DFT results

Compound, Symmetry, Case, Theory, Result
LaTe2(100) surface, Pma2, 6.8 Å film, DFT-PBEsol, average nearest-neighbor distance 3.137 Å; distance between the top and bottom atomic planes of the slab 4.525 Å; minimum atomic pair distance r_min 3.087 Å
Mg2Li3(010) surface, C2/m, 9.6 Å film, DFT-PBE, average nearest-neighbor distance 2.892 Å; distance between the top and bottom atomic planes of the slab 7.259 Å; minimum atomic pair distance r_min 2.881 Å
SnTiSe4(110) surface, Imma, 7.8 Å film, DFT-PBEsol, average nearest-neighbor distance 2.513 Å; distance between the top and bottom atomic planes of the slab 6.014 Å; minimum atomic pair distance r_min 2.416 Å
CuTi, -, "(100) surface slab, about 8 Å thick, with Ag for the outermost Cu", DFT-PBE, average nearest-neighbor distance 2.650 Å; z_max − z_min of the atomic positions 6.781 Å; distance from a substituent to the closest unsubstituted atom of the slab 2.731 Å
HfCaO2Te(100) surface, I4mm, 5.7 Å film, DFT-PBE, average nearest-neighbor distance 2.270 Å; distance between the top and bottom atomic planes of the slab 4.436 Å; minimum atomic pair distance r_min 2.005 Å
MoW3(010) surface, Immm, 9.0 Å film, DFT-PBE, average nearest-neighbor distance 2.689 Å; distance between the top and bottom atomic planes of the slab 6.618 Å; minimum atomic pair distance r_min 2.681 Å
CdGePAs(11-20) surface, R3m, 10.2 Å film, DFT-PBEsol, average nearest-neighbor distance 2.412 Å; distance between the top and bottom atomic planes of the slab 9.321 Å; minimum atomic pair distance r_min 2.320 Å
RuCoGa2, P4/mmm, "(110) surface, 6.2 Å film", DFT (LDA), average nearest-neighbor distance 2.451 Å; distance between the top and bottom atomic planes of the slab 4.318 Å; minimum atomic pair distance r_min 2.363 Å